derived from evGW0 from r2SCAN and from G0W0@r2SCAN predicts that Hf₂N₂Te (Cmc2₁) has an evGW0 correction to the G0W0 band gap of 0.13 eV. derived from evGW0 from r2SCAN and from G0W0@r2SCAN predicts that Hf2ON2 (Immm) has an evGW0 correction to the G0W0 band gap of 0.09 eV.